Simulation summary

| Crystal | System | Functional | Remark | Result |
|---|---|---|---|---|
| model structure 2 for the SiO$_2$-on-Si(001) system | Si atom (bonded to 1 H at 1.49 Å and 3 Si at 2.27 to 2.33 Å; 1.2 Å into the Si from the interface) in a stack | r2SCAN ΔSCF on HSE06 geometries | atoms' shifts narrowly missed their lab check; one small model of the interface; the frozen core made Si's shifts 12% too large in test molecules | Si 2p binding energy shift relative to the average inside the Si layer 0.00 eV |
| Si$_4$O$_5$N$_2$ layer on the (001) surface of silicon | Si atom (bonded to 1 O at 1.62 Å, 1 N at 1.84 Å and 2 Si at 2.36 to 2.41 Å; 2.3 Å from the defect's centre; 0.7 Å into the Si from the interface) at interstitial H (charge +1; at the interface) in a stack | PBEsol ΔSCF on HSE06 geometries | atoms' shifts narrowly missed their lab check; one small model of the interface; the frozen core made Si's shifts 12% too large in test molecules | Si 2p binding energy shift with respect to the same atom without the defect 0.69 eV; initial-state component of the Si 2p CLS vs. the same atom in the defect-free cell 0.79 eV; final-state contribution to the Si 2p core-level shift relative to the same atom without the defect -0.10 eV |